First-principles data

one gallium atom incorporated on the aluminum sublattice in the outermost plane of the aluminum-terminated (110) face of Al3Ta by r2SCAN+rVV10 on rescaled rev-vdW-DF2 geometries (remark: the same calculation in rev-vdW-DF2 missed its lab check on pure metals) => substitution energy E_sub with GaH3 gas minus 3/2 H2 as the Ga reservoir and solid Al as the Al reservoir -1.72 eV, energy of segregation from the corresponding site 5.3 Å deep to this site (negative if favorable) -0.37 eV
MoF6 over Ru(0001) partly covered by a (2×2) O adlayer of one-quarter monolayer in hcp threefold hollows, not dissociated, surface concentration 0.99E14 cm-2 by vdW-DF2 (remark: partly dissociated, with a bond stretched by over 18%) => d_min(Mo_ads-O_surf) 2.19 Å
InP (F-43m) with 6.25% of the P atoms replaced by C (1.2×10²¹ cm⁻³), periodic doping, neutral charge state, lattice vectors held at pristine r2SCAN+rVV10 values, SOC off by LAK on r2SCAN geometries (remark: the same calculation in HSE06 missed its lab check) => shift of the absorption edge to higher energy 0.216 eV, hole optical effective mass 0.594 m₀, plasma energy Ep without background dielectric screening 1.69 eV
single H2O inserted as an intact molecule or an OH pair into a low-density (5.24 g/cm³) a-InGaZnO4 model, at a site beside a void where it rests at charge 0 as two hydroxyls, with O bonded to Zn at 2.11 Å, In at 2.19 Å, Zn at 2.23 Å, and O bonded to Zn at 1.95 Å, Zn at 1.95 Å, Fermi level at the conduction band minimum, against water vapour by DFT (r2SCAN) (remark: a learned potential made the glass; not checked against measurements, and a related check on crystals missed; without dispersion; one site in one model) => E_form, charge state 0 -1.15 eV
bare Pt(111), one impact of a neutral 6.8 eV Xe atom, incident at 45° from the normal, on a line that passes 1.34 Å from Pt at the top and 1.03 Å from Pt at the top, slab at 0 K, depths below the host's highest atom, negative above it by r2SCAN molecular dynamics (remark: one trajectory, not a mean) => instantaneous depth of the bombarding particle 133.1 fs into the trajectory -1.75 Å, instantaneous depth of the bombarding particle 193.1 fs into the trajectory -2.18 Å, instantaneous depth of the bombarding particle 250.3 fs into the trajectory -3.00 Å, instantaneous depth of the bombarding particle 278.4 fs into the trajectory -3.42 Å, instantaneous depth of the bombarding particle 335.1 fs into the trajectory -4.25 Å
the reaction CH2CH* + O* → C2H2* + OH* on Rh(211) by harmonic transition-state theory on rev-vdW-DF2 (remark: this method missed its lab check on barriers) => log10 of the forward rate constant in site⁻¹ s⁻¹ at 200 °C and unit coverages 2.1, log10 of the forward rate constant in site⁻¹ s⁻¹ at 300 °C and unit coverages 3.9, log10 of the forward rate constant in site⁻¹ s⁻¹ at 400 °C and unit coverages 5.2, 300 °C reverse rate constant per site at unit coverages, log10(k/s⁻¹) -1.3
post-reaction complex of the ligand exchange AlF3 + SiH2Cl2 → AlClF2 + SiH2ClF in the gas phase, 2S+1 = 1 by ωB97M-V//ωB97X-D3(BJ) (remark: not checked against measurements) => enthalpy minus the summed enthalpies of the isolated reactants, all at 298 K -91.4 kJ/mol
gas-phase ion-pair formation e⁻ + Ru(dmbd)(CO)3 → Ru(CO)3⁻ + dmbd⁺ + e⁻, dmbd: 2,3-dimethylbutadiene by r2SCAN-D4//ωB97X-D3(BJ) (remark: not checked against measurements) => Eth (thermochemical, 0 K) 9.00 eV
Br-adsorbed Al(111) (θ = 4.8 Br/nm², initially adsorbate-free surface), removal of one surface atom as AlBr2(g), surface unit cell of 0.83 nm² by RPBE//r2SCAN+rVV10 (remark: not checked against measurements; a rebuilt layer, which a real surface needn't reach; an upper bound) => minimum removal energy over the sites sampled, any ligands coming from the surface 1.65 eV
aqueous cleavage of the Si-C bond of SiF-CH2 at a corner of the cage Si4(CH2)6, whose other corners bear H (a cluster model of SiC) by HF, 3 additional explicit H₂O, etchant at 1 mol L⁻¹, associative reaction path by B3LYP-D4/C-PCM (remark: this method missed its lab check) => free energy rise between the two structures that determine the ωB97M-V barrier (25 °C) 191.8 kJ/mol
amorphous phase of In-Ga-Zn-O with 1:3:6 cation stoichiometry, O atom (bonded to 1 In, 1 Ga and 2 Zn; 2.59 Å from the defect) at an O vacancy holding one H (charge -1; as H on metal; the missing O was bonded to 1 Ga and 3 Zn; nearest metals Ga at 1.7 Å, Zn at 2.0 Å, Zn at 2.7 Å, Zn at 3.1 Å and Zn at 3.2 Å) by LAK on r2SCAN geometries (remark: such values missed their lab check; a learned potential made the glass; it may ionize in a larger cell; metals trap two of the electrons, and in HSE06 such forms are almost never as stable as charge +1; the sign means little, as η is near 1) => ¹⁷O quadrupolar coupling constant C_Q -2.61 MHz
amorphous phase of In-Ga-Zn-O with 1:1:2 cation stoichiometry, In atom (neighbours O at 2.16, 2.18, 2.18, 2.25, 2.26 and 2.31 Å; nearest metal Zn at 3.03 Å; 4.94 Å from the defect) at an O vacancy (charge +1; the missing O was bonded to 1 In and 3 Zn; nearest metals Zn at 1.9 Å, In at 1.9 Å, Zn at 2.3 Å, Zn at 2.5 Å and Zn at 3.5 Å) by DFT (r2SCAN) (remark: a learned potential made the glass; this form is never the stable one in HSE06) => site-projected s spin magnetisation (PAW sphere) 0.001 electrons, α minus β p-electron population in the atom's PAW sphere 0.001 electrons, net spin of d character in the atom's projector augmented-wave sphere 0.000 electrons